| Formula | Space group | Method | Volume [Å³/atom] |
|---|---|---|---|
| Ru2Be3 | P4/mbm | r²SCAN | 9.9 |
| ScPtGe | P-62m | r²SCAN | 17.3 |